First-principles data

Compound & Space group & Functional & net magnetization [Bohr magnetons per atom] \\
\hline
PbBi2O4 & C2/m, #12 & r2SCAN+rVV10 & 0.00 \\
BaCdO2 & R-3m, #166 & r2SCANh & 0.00 \\
CdI2-type nickel(IV) oxide & - & r2SCAN+U & 0.00 \\
gamma-elemental gallium & Cmcm, #63 & r2SCAN meta-GGA & 0.00 \\
CeOs5B4 & P2/m, #10 & r2SCAN meta-GGA & 0.00 \\
ZrCrP & Pnma, #62 & r2SCAN meta-GGA & 0.00 \\
CoNbTe2 & P2_1/c, #14 & r2SCAN+rVV10 & 0.00 \\
TiVF8 & P4/mmm & r2SCANh & 0.00 \\
NaSbO3 (sodium metaantimonate) & Fddd, #70 & HSE06 hybrid DFT & 0.00 \\
Pb3Cr2O8 & C2/c & r2SCAN+U & 0.15 \\
CaMnTc2O6 & Pc & r2SCAN+U & 0.00 \\
Li2NiSi & F-43m, #216 & DFT (PBE) & 0.00 \\
Ni2Be5N2 & Immm & DFT (PBE) & 0.00 \\
MnScF6 & P4/m, #83 & r2SCAN+U & 0.00 \\
CsCr3O8 & C2/m, #12 & r2SCAN meta-GGA & 0.00 \\
NaAuSe & Cmcm & r2SCAN meta-GGA & 0.00 \\
BaSiP2 & I-42d, #122 & r2SCAN+rVV10 & 0.00 \\
Cs2Zn3PbSb4 & C222 & r2SCAN meta-GGA & 0.00 \\
BaAcScHfO6 & R3 & HSE06 hybrid DFT & 0.00 \\
Cs34Sr7S24 & P1 & r2SCAN meta-GGA & 0.00 \\
layered LiRhO2 & R-3m & DFT (PBE) & 0.00 \\
Na2NiBr4 & Cmmm & r2SCAN+rVV10 & 0.00 \\
Mn5Ti3O12 & P1, #1 & r2SCAN+U & 0.00 \\
BaPdS6 & P4_2/m, #84 & r2SCAN+rVV10 & 0.00 \\